Simulation summary

fluorinated monoclinic HfO2(-111), with 18.3 F per nm², one impact of a neutral 5 eV F atom, incident along the normal, aimed at a point 0.1 Å from the highest Hf atom, on a line that passes 0.54 Å from F 1.8 Å above the top and 0.10 Å from Hf at the top, slab at 0 K
functional: r2SCAN molecular dynamics
remark: one trajectory, not a mean
max. F depth relative to the highest host atom (positive below, negative above): -1.01 Å
nearest approach of the impinging particle to any fluorine atom: 1.45 Å
nearest approach of the impinging particle to any hafnium atom: 1.74 Å
nearest approach of the impinging particle to any oxygen atom: 1.74 Å